Calculations on an O atom (bonded to 3 Ru of the surface) of the adsorbed product of the step RuO4 → RuO3* + O* on bare Ru(0001) (coverage 0.99 per nm²) with r²SCAN+rVV10 (remark: the product may have lower forms) yield a shortest bond length O-Ru (to the surface) of 1.97 Å, a longest bond length O-Ru (to the surface) of 2.01 Å and a height above the adsorbate-free surface's top heavy atom of 1.2 Å.